CoSn3 (I41/acd) | r2SCAN | net magnetization 0.00 Bohr magnetons per atom
PaLaSr<sub>2</sub>P<sub>4</sub> (No. 10) | r²SCAN+rVV10 | P 3p PDOS per atom integrated over occupied states 4.1 | DOS-weighted average of E − E<sub>VBM</sub> over occupied P 3p states -1.55 eV